DFT results

a-Mg₀.₇Al₀.₃O₁.₁₅/GaN insulator-semiconductor interface
functional: dielectric-dependent PBE0
remark: a learned potential made the glass
calculated E_g (insulator): 6.15 eV

a-Si₀.₆La₀.₄O₁.₃₁N₀.₃₃/4H-SiC insulator-semiconductor interface
functional: dielectric-dependent PBE0
remark: a learned potential made the glass
calculated E_g (insulator): 5.91 eV

a-La₀.₇Si₀.₃O₁.₆₅/4H-SiC insulator-semiconductor interface
functional: dielectric-dependent PBE0
remark: a learned potential made the glass
calculated E_g (insulator): 6.04 eV

a-Al₀.₆Hf₀.₄O₁.₇/GaN insulator-semiconductor interface
functional: dielectric-dependent PBE0
remark: a learned potential made the glass
calculated E_g (insulator): 6.81 eV